Calculations on Co$_{2}$CaSi$_{3}$ [I4/mmm, tetragonal] with r2SCAN yield a rigidity modulus of 69 GPa and a tensile modulus of 175 GPa. Calculations on Nb$_{4}$TaC$_{4}$ [I4/m, tetragonal] with PBEsol yield a rigidity modulus of 173 GPa and a tensile modulus of 428 GPa. With r2SCAN, we obtain for Ga$_{2}$FeMn [P4/mmm, tetragonal] a rigidity modulus of 65 GPa and a tensile modulus of 165 GPa. With r²SCAN+rVV10, we obtain for caesium telluride [Fm$\bar{3}$m, cubic] a rigidity modulus of 4 GPa and a tensile modulus of 10 GPa. Calculations on CuC3N7H4 [P-1] with r²SCAN+rVV10 yield a rigidity modulus of 7 GPa and a tensile modulus of 20 GPa. Calculations on SnCu$_{3}$Pt$_{4}$ [I4/mmm, tetragonal] with r2SCAN yield a rigidity modulus of 67 GPa and a tensile modulus of 182 GPa. With r2SCAN, we obtain for IrBi15Lu16O48 [R3, rhombohedral] a rigidity modulus of 44 GPa and a tensile modulus of 114 GPa. With r2SCAN, we obtain for MoAl$_{7}$Y$_{24}$O$_{48}$ [P1, triclinic] a rigidity modulus of 69 GPa and a tensile modulus of 179 GPa.